Calculated properties

compound  space group  functional  result
CaAsP2  P-1  DFT (r2SCAN)  density 3.44 g/cc; energy relative to competing phases 39 meV atom⁻¹; cohesive energy (E_coh) 3.62 eV per atom; electronic density of states at the Fermi level N(EF) 0.02 per eV per atom
H8K2Mg3  Cmmm  DFT (r2SCAN)  density 1.66 g/cc; energy relative to competing phases 25 meV atom⁻¹; cohesive energy (E_coh) 2.28 eV per atom
stannite-type CuInSe4Zn2  -  r2SCAN+rVV10  density 5.57 g/cc; energy relative to competing phases 5 meV atom⁻¹; cohesive energy (E_coh) 3.30 eV per atom
Ba3Zn8  Immm  DFT (r2SCAN)  density 5.57 g/cc; energy relative to competing phases 43 meV atom⁻¹; cohesive energy (E_coh) 1.82 eV per atom; electronic density of states at the Fermi level N(EF) 0.69 per eV per atom